DFT results

Si(111) with a monolayer of H (one on each outermost Si atom), etch step (*Si)GeF3 + H2O(g) → *SiH + GeF3(OH)(g) (H2O breaking the last Ge-Si back bond), 1.15 nm² cell
functional: HSE06-D3(BJ)//r²SCAN+rVV10
remark: its k-points omit Γ, so the gap may be too wide
vacuum-referenced energy of the slab's lowest unoccupied state after reaction and desorption of any volatile product: -3.42 eV